- AlSc<sub>2</sub>YN<sub>4</sub> (Cm, no. 8), +2% biaxial strain parallel to (001), zero out-of-plane strain: SevenNet-l3i5 (machine-learned potential) total energy per atom referenced to zero strain 12.65 meV per atom, average in-plane stress (tensile positive) 8.201 GPa
- Nb<sub>4</sub>CN<sub>3</sub> (Cmm2, no. 35): MACE-MPA-0 (machine-learned potential) average volume per atom 11.1 Å^3/atom